Simulation summary

crystal, case, functional, remark, result
"CH₃CHCH₃/NiSi(010) (Ni/Si-terminated, axis convention b < a < c)", -, rev-vdW-DF2, -, "d(C_ads–Si_surf), shortest 1.94 Å; C–C bond length in the adsorbate 1.53 Å"
AlEt3 adsorbed on bare β-Si3N4(0001), "undissociated, 0.67 molecules/nm²", r²SCAN+rVV10, "the surface is metastable, as it has a lower form; at best metastable, as a reacted form is lower in r2SCAN+rVV10", length of the shortest adsorbate-to-surface C-Si bond 1.90 Å; length of the shortest adsorbate-to-surface Al-N bond 1.86 Å; largest change in Al–C bond distance upon adsorption 0.324 Å; largest change in C–H bond distance upon adsorption 0.069 Å; maximum change in C–C bond length upon adsorption -0.022 Å
CH adsorbed on silicon-terminated Mo₃Si(110) after deposition of 17.7 at./nm² of silicon, periodic surface cell of 1.35 square nanometres, rev-vdW-DF2, the surface itself rearranges; an adsorbed state may be short-lived; the search may have missed a lower arrangement of the layer, "d(C_ads–Si_surf), shortest 1.89 Å; intra-adsorbate C–H bond length 1.10 Å"
"CHCHC at Ni-terminated Ni₂Si(100) (δ phase, b < a < c axis convention) precovered by 15.3 Si per nm²", periodic surface cell of 1.05 square nanometres, rev-vdW-DF2, -, "d(C_ads–Si_surf), shortest 1.85 Å; longest C-C bond length in the adsorbate 1.47 Å; intra-adsorbate C–H bond length 1.10 Å"
CH₃N(CH₃)CH₂CH* on Co/Si-terminated CoSi₂(110), -, rev-vdW-DF2, -, "d(C_ads–Si_surf), shortest 1.92 Å; d(N_ads–Co_surf), shortest 2.19 Å; C–C bond length in the adsorbate 1.52 Å; maximum C-N bond length within the adsorbate 1.51 Å"